WC-type NbN(11-20), 10.4 Å thick layer
functional: DFT-PBE
surface formation energy: 2.87 J/m^2

HfSiO4 in Cmmm, (010) surface, 13.0 Å film
functional: PET-OMat-S+D3(BJ) (machine-learned potential)
surface formation energy: 1.53 J/m^2

NaCuSe in P4/nmm, (100) surface, 10.1 Å film
functional: PBE+D4
remark: doubtful: it includes the strain energy of another functional's geometry
surface formation energy: 0.58 J/m^2

monoclinic OsSbSe(001) in P21/c, 11.8 Å thick layer
functional: DFT-PBEsol
surface formation energy: 1.32 J/m^2